Simulation summary

formula & space group & system & functional & remark & result \\
\hline
La6HfSc2 & C2/m & C2/m order with 67% unlike pairs & AM05 & - & theoretical band gap 0.0 eV \\
Ba2PdLi3Ga4 & P-4m2 & - & MS1 & doubtful: it includes the strain energy of another functional's geometry & formation energy from the elements -0.3 eV per atom \\
tetragonal TiVO$_{4}$ & I$\bar{4}$m2 & - & r2SCAN & - & ρ 4.062 g/cc; average distance from each atom to its closest neighbor 1.917 Å; a-axis length 3.753 Å; lattice parameter c 9.448 Å; V-site bond length averaged over the 6 nearest neighbours 1.920 Å \\
rhombohedral ordered Sn$_{0.5}$Si$_{0.5}$C$_{6}$ & R3m & - & r2SCAN & - & theoretical band gap 0.0 eV \\